Calculated properties

When PbS2 (Pnnm) is calculated with sX-LDA, the atomic volume is 27.0 Å³/atom.

We ran DFT (LDA) on BaCu2Te2 (P-3m1) and found that its atomic volume is 25.2 Å³/atom.